Computed values

Crystal, Space group, System, Functional, Lowest zone-center optical phonon frequency (negative if imaginary) [cm⁻¹]
D022 VNi3, -, -0.75% biaxial strain in the (001) plane, MEAM (force field), 97.37
Zr4CdGa, I422, -1% uniaxial strain along [110], GGA-PBEsol, 85.09
Sn5GeSi3C3, Cm, -, CHGNet 0.3.0 (machine-learned potential), 37.29
Ba2Au2SnSbGe4, Amm2, -, HSE06 hybrid DFT, 52.13
Ti6O, P-31m, +2% uniaxial strain along [11-20], GGA-PBEsol, 143.2
barium monoaluminate (BaAl2O4), P6_322, -, B3LYP+SOC, 45.28
Ca2Si, Fm-3m, -, HSE06 hybrid DFT, 195.6
GeSi6C, P3m1, -, r2SCAN meta-GGA, 72.58
Ti2ZnN MAX phase, -, -, GGA-PBEsol, 84.57
CsRbIn2O2, Cm, -, HSE06 hybrid DFT, 46.49
Ga2Al2PAs3, R3m, -, GFN1-xTB (tight binding), 42.41
zincblende beryllium sulphide, -, +2% biaxial strain in the (110) plane, HSE06 hybrid DFT, 538.0
Pb2C, I-4m2, -, MACE-MPA-0 (machine-learned potential), 30.36
Cs3RbPd2Te4, C2, at 2 GPa, GGA-PBEsol, 34.48
Ni2CuSn, I4/mmm, -, PET-OMat-S (machine-learned potential), 143.0
GeBi2Te4, R-3m, -0.5% uniaxial strain along [0001], GFN1-xTB (tight binding), -150.3